rock-salt lithium iodide | DFT (PBEsol) | TO phonon at Γ 158 cm⁻¹; vs experiment: zone-centre TO phonon 144 cm⁻¹ (NaCl structure)